CoNiSi4 (P4/mmm) (+1% uniaxial strain along [001]) was studied in PET-OMat-S (machine-learned potential), where its total energy per atom referenced to zero strain equals 0.362 meV atom⁻¹ and its uniaxial stress σ (positive in tension) equals 0.881 GPa.
Within GGA-PBEsol, trigonal TiZrHfN3 (P3m1, no. 156) (biaxial ε∥ = -1.5%, (0001) plane) is found to have a total energy per atom referenced to zero strain of 7.318 meV atom⁻¹ and a mean biaxial stress (tension positive) of -7.336 GPa.
orthorhombic Sn8AuNi (C222, no. 21) (+3% uniaxial deformation along [001]) was studied in PET-OMAD-S (machine-learned potential), where its atomic volume equals 24 A^3/atom.
Within PW91, ZrTaSi (Pnma) is found to have a density of states within about 0.4 eV of the Fermi energy of 0.552 states/eV per atom.
tetragonal VCa2SeO6 (I4/m, no. 87) was studied in r²SCAN, where its magnetization M equals 0.0 μB/atom.
FeHf2O5 (Cmcm) was studied in PBE+U, where its atomic volume equals 14 A^3/atom.
Within GLLB-SC, willemite-II silicon nitride (I-43d, no. 220) is found to have a calculated E_gap of 6.8 eV. Experiment gives Si3N4 (amorphous) a band gap of 5.0 eV (approximate value).
orthorhombic NbHf3O8 (Amm2, no. 38) was studied in revTPSS, where its calculated E_gap equals 0.0 eV.
Within GGA-PBEsol, orthorhombic Ga3P2As (Imm2, no. 44) is found to have an atomic volume of 21 A^3/atom.
tetragonal RuPb2O4 (I4/mmm, no. 139) was studied in GGA-PBE, where its atomic volume equals 14 A^3/atom.
Within LDA, trigonal Hg2CdTe3 (P3m1, no. 156) is found to have an atomic volume of 34 A^3/atom.
Within GGA-PBEsol, tetragonal Fe2ZnSr3O6 (P4/mmm, no. 123) is found to have a magnetization M of 0.5 μB/atom.